Calculated properties

KYO2 (P63/mmc) | LDA (VWN) | calculated direct gap E_g,dir 4.029 eV
Mg2Cd3S3Te2 (R3m), -0.8% uniaxial strain along [11-20] | r2SCAN meta-GGA | calculated direct gap E_g,dir 0.589 eV
LaAu4Ag2 (I4/mmm) | PET-MAD-S 1.6 (machine-learned potential) | mean atomic volume 20.2 Å^3/atom
LaMnSi3 (I4mm) | HSE12s (remark: without LO-TO splitting) | highest phonon wavenumber at q = 0 (without LO–TO splitting) 425 cm⁻¹
Lu2Te3 (P2_1/m) | r2SCAN meta-GGA | mean atomic volume 33.8 Å^3/atom
BaRh2As (R-3m), on the lattice of BaRh2Sb | r2SCAN meta-GGA | electronic DOS in a window of about ±0.2 eV centered on the Fermi energy 0.380 states/eV per atom | average v_F 4.171 10⁵ m/s | Drude plasma energy ħω_p averaged over directions 3.108 eV | in-plane Drude plasma frequency 3.772 eV | Drude plasma frequency for light polarized along c 0.726 eV | directionally averaged resistivity–mean free path product 28.56 10⁻¹⁶ Ω m²
Mg6GaSn (P4/mmm) | SevenNet-l3i5 (machine-learned potential) | lowest optical-branch frequency at the BZ center (negative for an imaginary mode) 54.73 cm⁻¹
Pb2TiSnO6 (P4mm) | mBEEF | mean atomic volume 13.2 Å^3/atom
TiNi2 (Cmcm), +1% uniaxial strain along [010] | r2SCAN meta-GGA (remark: without LO-TO splitting) | highest phonon wavenumber at q = 0 (without LO–TO splitting) 285 cm⁻¹
TaV2SiC4 (P3m1), +2% biaxial strain in the (10-10) plane, other dimensions held | DFT (PBEsol) (remark: without LO-TO splitting) | highest phonon wavenumber at q = 0 (without LO–TO splitting) 695 cm⁻¹
BaPdAs2 (Cmcm), on the lattice of BaPdSb2 | DFT (PBEsol) | electronic DOS in a window of about ±0.2 eV centered on the Fermi energy 0.435 states/eV per atom
In5AlP4As2 (P3m1) | PBEsol+SOC | calculated direct gap E_g,dir 0.294 eV
VRh2Ga (Fm-3m) | DFT-LDA | electronic DOS in a window of about ±0.2 eV centered on the Fermi energy 1.384 states/eV per atom | average v_F 1.798 10⁵ m/s | degree of spin polarisation around E_F 52.67 % | maximum local spin moment 0.943 μ_B
ZrTiTa2Mo6 (Amm2) | PET-OMat-S (machine-learned potential) | mean atomic volume 16.8 Å^3/atom
AuO2F6 (P-1), at 3 GPa | rVV10 | magnetic moment 0.11 μB/atom
FeGe2 (Fmmm) | r2SCAN meta-GGA | ΔE_f 0.10 eV/atom
SrLiSi (P63/mmc) | DFT (PBEsol) | mean atomic volume 23.9 Å^3/atom
ScTiNbAu (P4mm) | r2SCAN meta-GGA | electronic DOS in a window of about ±0.2 eV centered on the Fermi energy 1.120 states/eV per atom
Y3ScO6 (R-3), +2% uniaxial strain along [11-20] | DFT (PBEsol) | total energy per atom referenced to zero strain 3.183 meV/atom | uniaxial stress (tension positive) 3.691 GPa
YPd2Cd (P6_3/mmc), at 9 GPa | r2SCAN meta-GGA (remark: without LO-TO splitting) | highest phonon wavenumber at q = 0 (without LO–TO splitting) 200 cm⁻¹
FeB-type ZrGe | HSE03 | calculated bandgap 0.00 eV; vs measured: band gap = 0 eV (metallic, no gap)
SrO4Br2 (Ccce) | r2SCAN+D3(BJ) | mean atomic volume 16.9 Å^3/atom
Co3Al2Ge (Cmmm), on the lattice of Co3Ga2Ge | HSE06 hybrid DFT | calculated bandgap 0.00 eV
Ti6WMoC4 (R3m) | HSE06 hybrid DFT | electronic DOS in a window of about ±0.4 eV centered on the Fermi energy 0.523 states/eV per atom
TaTi2N3 (P6_3mc) | MACE-MPA-0 (machine-learned potential) | K_0 225 GPa
half-Heusler HfPdSn (F-43m) | LAK | calculated bandgap 0.59 eV
InGaAsP (P-4m2), +0.75% uniaxial strain along [001] | DFT (PBEsol) | calculated direct gap E_g,dir 0.329 eV
MgSnP2O8 (C2/m), -0.5% biaxial strain in the (100) plane | HSE06+BSE | E_b (lowest direct exciton) 0.680 eV | n at 589 nm including e–h interaction 1.770
PtSiS3 (C2/m) | rVV10 | K_0 32 GPa
zinc-blende MgSe (F-43m), at 1 GPa | PET-OMAD-S (machine-learned potential) | mean atomic volume 25.6 Å^3/atom
NaSrAlH6 (F-43m), +3% shear strain between [001] and [110] | r2SCAN meta-GGA | lowest optical-branch frequency at the BZ center (negative for an imaginary mode) -117.9 cm⁻¹ | average high-frequency dielectric constant 3.568 | n_avg (long-wavelength limit, mean over directions) 1.889
Ta2GaB (R3m) | HSE06 hybrid DFT | calculated bandgap 0.00 eV